Computed values

CoGe2 (Fm-3m)
functional: PET-OMat-S (machine-learned potential)
E_form: -0.14 eV per atom